Calculated properties

[LAK on r²SCAN geometries] amorphous InGaZnO4 quenched at 3 K/ps, O atom (bonded to 2 Ga and 1 Zn; 3.47 Å from the defect) at an O vacancy holding two H (charge +2; as one H on metal and a hydroxyl; the missing O was bonded to 2 In and 2 Zn; nearest metals In at 2.1 Å, In at 2.1 Å, Zn at 2.2 Å, Zn at 2.5 Å and Ga at 3.4 Å) (remark: such values missed their lab check; a learned potential made the glass): oxygen-17 quadrupolar coupling C_Q = 4.45 MHz
[r2SCAN] (Be, Ti) co-doped layered hexagonal GaN with 16.7% Be and 16.7% Ti on the cation sites, layers held flat, fully relaxed Ga32Be8Ti8N48 supercell, one special quasi-random structure (remark: not checked against measurements): energy above the wurtzite phase = 315.4 meV per formula unit
[PBEsol on HSE06 geometries] beta-Ga2O3, calcium-on-gallium substitution next to a hafnium-on-gallium substitution (Ca_Ga–Hf_Ga), charge +1, spin 1/2, on the Ga site with 6 O at a mean 2.00 Å and the Ga site with 6 O at a mean 2.00 Å, about C1 symmetry, nucleus: Hf with 6 O at 1.96 to 2.16 Å, part of the defect, 5.16 Å from the atom with the most spin (remark: the isotropic part lacks core polarization): ¹⁷⁷Hf isotropic hyperfine parameter a_iso = -0.23 MHz, axial part (A∥ − A_iso)/2 of the ¹⁷⁷Hf hyperfine tensor = -0.01 MHz
[r2SCAN] TaC (Fm-3m), freestanding 0.39-nm-thick (111)-oriented thin film, 3 atomic layers thick, Ta-terminated top and bottom, current in the [10-1] direction at 300 K, site-projected within atomic spheres: relative contribution of atomic layer 1 from the top (tantalum) to the ballistic conductance = 48.2 %, relative contribution of atomic layer 2 from the top (carbon) to the ballistic conductance = 3.5 %